Computed values

The 197Au Mössbauer spectrum of La5AuSe8 (I-4) was studied in r²SCAN+rVV10, where its QS(Au) equals 1.77 mm/s, its V$_{zz}$ at the Au nucleus equals 16.7 ×10²¹ V/m² and its asymmetry parameter of the electric field gradient at Au equals 0.00.
Within r2SCAN meta-GGA, the 197Au Mössbauer spectrum of YAu3Zn3 (R-3) is found to have a QS(Au) of 1.72 mm/s, a V$_{zz}$ at the Au nucleus of 16.2 ×10²¹ V/m² and an asymmetry parameter of the electric field gradient at Au of 0.04.